Simulation summary

When As1 Ca1 Pt1(11-20) surface (P-6m2, No. 187) (4.2 Å film) is calculated with r2SCAN+SOC, the work function is 3.74 eV.